DFT results

an extra W atom in amorphous SiOₓ with x = 1.5, charge +1, Fermi level at mid-gap, mean over cells' lowest sites / DD-PBE0 on r2SCAN geometries (remark: not checked against measurements; the glass is a bond-switching model) / solution energy (against a free W atom): -1.90 eV
diamond (C), Ge on a lattice site (Ge(C)), electrically neutral / PBEsol (partly with r2SCAN force constants) + T-matrix (remark: not checked against measurements) / lowest resonant phonon-scattering frequency (sharp or broad, from the scattering phase shifts): 8.6 THz
C1 Mo1 in P6̄m2, #187, Si diffusion via vacancies, substitutional on the Mo site, paired with a Mo vacancy, chemical potentials limited by the elemental phases or spontaneous vacancy formation, competing compounds neglected / PBEsol on r2SCAN geometries (remark: the same calculation in r2SCAN missed its lab check; diffusion in real samples may be far faster) / activation energy of diffusion with equilibrium vacancies (Mo-rich): 8.54 eV / activation energy of diffusion with equilibrium vacancies (C-rich): 8.09 eV
Hf1 O2 in Pca2₁, #29, C-for-O substitution adjacent to a C-for-O substitution (C(O)–C(O)), charge +1, spin 1/2, on the O site with 4 Hf at a mean 2.18 Å and the O site with 4 Hf at a mean 2.18 Å, about C1 symmetry, nucleus: Hf with 6 O at 2.02 to 2.26 Å and 1 C at 2.43 Å, 2.43 Å from the atom with the most spin / HSE06 (remark: hardly checked against measurements for such a metal; the electron may be partly the host's own; the orbital term is left out, and may be large; the isotropic part lacks core polarization) / isotropic ¹⁷⁷Hf hyperfine coupling a: -12.2 MHz / axial ¹⁷⁷Hf hyperfine coupling b (A∥ = a + 2b): -0.51 MHz
monoclinic ZrO₂ in P2₁/c, #14, Ti-for-Zr substitution adjacent to an O self-interstitial (Ti(Zr)–Oᵢ), charge +1, C1 symmetry, local vibrational mode: the only one, mainly a stretch of O-O / r2SCAN / share of the mode's kinetic energy (on an O 1.38 Å from the defect's O): 0.52 / share of the mode's kinetic energy (on the defect's O): 0.47
the aqueous cleavage of the In-N bond of InF2(H2O)-NHIn(OH)2(H2O) (a cluster model of InN) by acid hydrolysis with H3O⁺, 3 further explicit waters, etchant at 1 mol/L, hydrolysis / PBE0-D3(BJ)/SMD//B3LYP-D4 (remark: this method missed its lab check; includes the metal's uptake of water; the metal may hold too few waters; forms with a further bridge, which can be much lower, were left out) / Gibbs energy of the reactant complex relative to the separated reactants (25 °C): -64.4 kJ/mol / Gibbs energy of the transition state relative to the separated reactants (In-N breaks and H transfer, 25 °C): 14.2 kJ/mol / Gibbs energy of the product complex relative to the separated reactants (25 °C): -62.9 kJ/mol
Al3 Cu2 in P3̄m1, #164, interstitial N (Nᵢ), displacing one Cu atom from its lattice site / LAK + defect scattering theory (remark: not checked against measurements; less reliable, as a host atom has left its site) / residual resistivity in the dilute limit (averaged over directions): 32.6 μΩ cm per at.%
amorphous gallium zinc oxide with an atomic Ga:Zn ratio of 1:1, Ga atom (bonded to 4 O; 3.49 Å from the defect) at an O vacancy holding one H (charge -1; as H on metal; the missing O was bonded to 2 Ga and 1 Zn; nearest metals Ga at 1.9 Å, Zn at 2.1 Å, Ga at 2.6 Å, Zn at 3.0 Å and Zn at 3.1 Å) / r2SCAN (remark: not checked against measurements; a learned potential made the glass; metals trap two of the electrons; without the cell's charged background, about 0.2 eV higher per unit of positive charge; with the core hole its sign may differ) / initial-state Ga 1s binding-energy shift (relative to its element's mean in the defect-free film): 0.12 eV / initial-state Ga 1s binding-energy shift (relative to the same atom without the defect): -0.11 eV
gas-phase reaction Ti(NiPr2)(OMe)3 → Ti(OMe)3 + NiPr2 / a collision-limit estimate on ωB97M-V//PBE0-D3(BJ) (remark: not checked against measurements; unsure, as CCSD(T) disagrees) / log10 of an upper bound on the high-pressure rate constant in s⁻¹ (200 °C): -9.9 / log10 of an upper bound on the high-pressure rate constant in s⁻¹ (300 °C): -4.6 / log10 of an upper bound on the high-pressure rate constant in s⁻¹ (400 °C): -0.8
MFM capacitor at V = 0 (film: Pca21 ZrO₂ (001), both electrodes: Mo (110)), 8 cation planes thick, bcc Mo strained to fit the film, abrupt single-domain model, polarization counted from cubic fluorite, with 1/2 F added for each outermost cation at its top interface, polarized toward the top interface, planes counted from the interface that the polarization points away from / r2SCAN+rVV10 (remark: not checked against measurements) / density of states at the Fermi level in cation plane 1: 0.079 per eV per cation / density of states at the Fermi level in cation plane 2: 0.0046 per eV per cation / density of states at the Fermi level in cation plane 3: 0.00024 per eV per cation / density of states at the Fermi level in cation plane 4: 2.2e-05 per eV per cation / density of states at the Fermi level in cation plane 5: 3.1e-05 per eV per cation / density of states at the Fermi level in cation plane 6: 0.00037 per eV per cation
the second transition state in the aqueous cleavage of the Si-Si bond of Si(OH)3-SiH2F (a cluster model of silicon) by HF, 3 further explicit waters, etchant at 1 mol/L, associative path; at this point: Si-Si breaks / B3LYP-D4/C-PCM / Si-Si distance (bond to the leaving group): 3.143 Å / magnitude of the imaginary frequency: 122 cm-1
Al3 Ni2 in P3̄m1, #164, Ca diffusion via vacancies, substitutional on the Ni site, paired with V_Ni / optB86b-vdW on r2SCAN geometries (remark: not checked against measurements; an upper bound; activation energies built on it missed their lab check) / migration barrier (within the (001) plane): 3.21 eV / upper bound on the migration barrier (in all three dimensions): 3.47 eV / top of the highest hop in which the guest moves (above the lowest guest-vacancy pair): 2.72 eV
amorphous indium gallium oxide with an atomic In:Ga ratio of 1:2, O atom (bonded to 1 In and 2 Ga; 2.34 Å from the defect) at an O vacancy holding one H (charge -1; as H on metal; the missing O was bonded to 3 Ga; nearest metals Ga at 1.6 Å, In at 2.2 Å, Ga at 2.3 Å, Ga at 2.9 Å and Ga at 3.4 Å) / r2SCAN (remark: such values missed their lab check; a learned potential made the glass; metals trap two of the electrons, and in HSE06 such forms are almost never as stable as charge +1) / quadrupole coupling C_Q of ¹⁷O: 5.06 MHz / field-gradient asymmetry η: 0.41
wurtzite AlN, Zn-for-Al substitution adjacent to the N vacancy (Zn(Al)–V(N)), total spin moment of 0 μB in the +2 charge state and 1 μB in the +1 charge state / DD-r2SCAN (remark: such barriers missed their lab check, and real ones can be far lower) / classical capture barrier from the configuration-coordinate curves (hole capture at charge +1): 0.11 eV / Marcus capture barrier (hole capture at charge +1): 0.08 eV
wurtzite BeO in P63mc, Cl migration by the vacancy mechanism, path: the lowest for long-range travel within one plane, on O's site, paired with a vacancy of O, charge +3 / HSE06 (remark: the pair may not be bound; a rival form or path lies close; not checked against measurements) / migration volume (positive if pressure raises the barrier): 2.6 Å³ / slope of the migration barrier with tensile biaxial strain in the (001) plane: -78 meV/% / slope of the migration barrier with tensile strain under uniaxial stress along [100] (minimum over orientations): -53 meV/% / slope of the migration barrier with tensile strain under uniaxial stress along [100] (maximum over orientations): 18 meV/%
amorphous In-Ga-Zn oxide (In:Ga:Zn = 1:3:2), O atom (bonded to 2 In and 1 Ga; 2.37 Å from the defect) at interstitial H (charge +1; as a hydroxyl; nearest metals Ga at 2.4 Å, In at 2.6 Å, Ga at 2.7 Å, Zn at 2.9 Å and Ga at 3.2 Å) / r2SCAN (remark: such values missed their lab check; a learned potential made the glass) / quadrupole coupling C_Q of ¹⁷O: 3.66 MHz / field-gradient asymmetry η: 0.66
a single Sn adatom at an A step (with a square microfacet) of Rh(111) / PBEsol / energy at the step's foot relative to the terrace: -1.070 eV
aqueous Si–Si hydrolysis of the silicon model cluster SiH(SiH₃)₂–SiH₃, extra explicit H2O: 6, medium: pure water, mechanism: associative / ωB97M-V/C-PCM//B3LYP-D4 (remark: this method missed its lab check) / Gibbs energy of the reactant complex relative to the separated reactants (25 °C): 29.7 kJ/mol / Gibbs energy of the intermediate relative to the separated reactants (adduct, 25 °C): 116.4 kJ/mol / Gibbs energy of the second transition state relative to the separated reactants (Si-Si breaks and H transfer, 25 °C): 149.9 kJ/mol / Gibbs energy of the product complex relative to the separated reactants (25 °C): -27.9 kJ/mol
beryllium-doped wurtzite ZnO (8.33% of cation sites), (0001) film, +1% biaxial strain, one Zn₄₄Be₄O₄₈ SQS / r2SCAN+rVV10 / mean internal parameter u: 0.3847
SiO₂(101) (α-cristobalite, single SiOH: 4.9 nm⁻²), surface O atom (bonded to Si, and to Hf of the adsorbate; 0.3 Å below the adsorbate-free surface's top heavy atom) beside the adsorbed product of the step O-Hf(OEt)3* → O-HfH(OEt)2* + MeCH=O (earlier: Hf(OEt)4 monomer binds at O-H and loses OEt as EtOH), surface coverage 0.61 nm⁻² / PBEsol ΔSCF on r2SCAN+rVV10 geometries (remark: its lab check passed, but had no case like this; the product may have lower forms) / core-level O 1s binding energy (from the vacuum level of the adsorbate-free surface, calibrated to one measured line): 536.77 eV / core-level O 1s binding-energy shift (relative to the substrate's own line): -1.17 eV
amorphous InGaZnO_x (In/Ga/Zn molar ratio 1/4/1), Ga atom (bonded to 5 O; to 6 O without the defect; 3.65 Å from the defect) at an O vacancy holding one H (charge +1; as H on metal; the missing O was bonded to 1 In, 2 Ga and 1 Zn; nearest metals Ga at 1.8 Å, In at 2.3 Å, Ga at 2.8 Å, Zn at 2.9 Å and Zn at 3.2 Å) / r2SCAN (remark: not checked against measurements; a learned potential made the glass; without the cell's charged background, about 0.2 eV higher per unit of positive charge; with the core hole its sign may differ) / initial-state Ga 1s binding-energy shift (relative to its element's mean in the defect-free film): 0.07 eV / initial-state Ga 1s binding-energy shift (relative to the same atom without the defect): 0.11 eV
the reaction CH3C(CH2)OH* → CH3C(CH)OH* + H* on Pt(111) / RPBE//rev-vdW-DF2 / activation barrier from the adsorbed reactant: 0.82 eV / energy of the transition state relative to the gas-phase reactant: 0.44 eV
amorphous In-Zn oxide (In:Zn = 2:1), O atom (of a hydroxyl; neighbours In at 2.21 Å (which has 5 O), In at 2.25 Å (6 O), In at 2.45 Å (6 O); H at 0.975 Å; 0.98 Å from the defect) at interstitial H (charge +1; as a hydroxyl; nearest metals In at 2.6 Å, In at 2.6 Å, In at 2.6 Å, In at 2.7 Å and Zn at 2.8 Å) / LAK on r2SCAN geometries (remark: such values missed their lab check; a learned potential made the glass; includes a lasting rearrangement of the glass) / quadrupole coupling C_Q of ¹⁷O: -6.72 MHz / field-gradient asymmetry η: 0.28
RuSi in Pm-3m, dissolved Sc, rich limits set by the pure elements or spontaneous vacancies, ignoring other compounds / PBEsol on r2SCAN geometries (remark: the same calculation in r2SCAN missed its lab check) / equilibrium activation energy of diffusion by Si vacancies, from its most stable site (Ru-rich): 3.36 eV / equilibrium activation energy of diffusion by Si vacancies, from its most stable site (Si-rich): 4.28 eV
amorphous In-Ga oxide (In:Ga = 2:1), O atom (bonded to 3 In and 2 Ga; 3.36 Å from the defect) at an O vacancy (charge 0; the missing O was bonded to 2 In and 2 Ga; nearest metals Ga at 1.6 Å, Ga at 1.7 Å, In at 2.6 Å, In at 2.8 Å and Ga at 3.4 Å) / LAK on r2SCAN geometries (remark: such values missed their lab check; a learned potential made the glass; includes a lasting rearrangement of the glass) / quadrupole coupling C_Q of ¹⁷O: 2.07 MHz
the aqueous cleavage of the Si-O bond of Si(SiH3)3-OH (a cluster model of silicon) by F⁻, 3 further explicit waters, etchant at 1 mol/L, associative path / LC-ωPBE-D3(BJ)/SMD//B3LYP-D4 (remark: this method missed its lab check; in ωB97M-V/SMD it lies below a neighboring minimum, so is no barrier from that side) / Gibbs energy of the second transition state relative to the separated reactants (Si-O breaks and 2 H transfers, 25 °C): 88.2 kJ/mol
near-interface V_As in a pseudomorphic In₀.₅Al₀.₅As/In₀.₅Ga₀.₅As(001) heterostructure, 2.2 Å into the In0.5Al0.5As from interface 1, at a site bonded to 2 Al + 2 In, Fermi level at the VBM of In0.5Ga0.5As, against grey As / HSE06 (remark: one site in one model; includes a wider rearrangement of the stack; not checked against measurements) / formation energy (charge -2): 5.36 eV
decomposition of SiCl₂* to SiCl* + Cl* on Ni/Si-terminated NiSi(111) preloaded with 3.5 Cl/nm², A = 1.16 nm² / RPBE//rev-vdW-DF2 (remark: the saddle has no imaginary mode on a rigid slab; the surface itself rearranges) / activation barrier from the adsorbed reactant: 0.32 eV / reverse activation barrier from the separately adsorbed products: 0.90 eV / energy of the transition state less that on the clean surface, both relative to the gas: 0.66 eV
N on C's site with added H near the interface of nitrided SiO2 on the polar faces of 4H-SiC, interface 1, nitrided SiO₂ against the Si face ((0001)) of 4H-SiC, 6.4 Å into the 4H-SiC / HSE06 (remark: one site in one model; its depth differs with its charge; not checked against measurements) / binding energy (positive if bound) relative to interstitial H 4.9 Å into the 4H-SiC (Fermi level at the VBM of 4H-SiC): -0.42 eV
*RuF₅ → *RuF₄ + *F on CO*-precovered Ru(0001), 7.9 CO* nm⁻², A = 1.02 nm² / harmonic transition-state theory on rev-vdW-DF2 (remark: this method missed its lab check on clean surfaces' barriers; may be too fast, as any rise to the separated fragments isn't counted) / log10 of the forward rate constant in s⁻¹ (200 °C): 11.3 / log10 of the forward rate constant in s⁻¹ (300 °C): 11.7 / log10 of the forward rate constant in s⁻¹ (400 °C): 11.9 / log10 of the reaction probability per collision from the gas (300 °C, if the layer doesn't block it): 0.0
Al1 Sb1 in F4̄3m, #216, vanadium-for-Al substitution / HSE06 (remark: spin-orbit coupling matters here, and is left out; less sure for a partly filled d or f shell; this method missed its lab check) / transition level above valence band (0/-1): 0.95 eV / transition level below conduction band (0/-1): 0.80 eV
α-GeSe, Bi-for-Ge substitution (Bi(Ge)) / r2SCAN+rVV10 / Bader charge of the Bi atom (defect charge +1): 1.09 e / Bader charge of the Bi atom (defect charge -1): 0.69 e